Simulation summary

Within dielectric-dependent PBE0, the GeSiO4/Si interface (remark: a learned potential made the glass; this method failed its lab check) is found to have a calculated insulator bandgap Eg of 8.215 eV.
In0.5Ga0.5As0.6875Sb0.3125/In0.4375Al0.5625As0.5625Sb0.4375 on InAs(001) was studied in HSE06 with spin–orbit coupling, where its Ec(In0.4375Al0.5625As0.5625Sb0.4375) - Ec(In0.5Ga0.5As0.6875Sb0.3125) equals 0.675 eV, its Ev(In0.5Ga0.5As0.6875Sb0.3125) - Ev(In0.4375Al0.5625As0.5625Sb0.4375) equals 0.269 eV, its calculated band gap of In0.5Ga0.5As0.6875Sb0.3125 equals 0.175 eV and its calculated band gap of In0.4375Al0.5625As0.5625Sb0.4375 equals 1.119 eV.